## monoclinic YCu2ScTe4 (space group P2/m)
HSE06 results
calculated minimum direct band gap: 1.15 eV
calculated E_g^SOC: 0.49 eV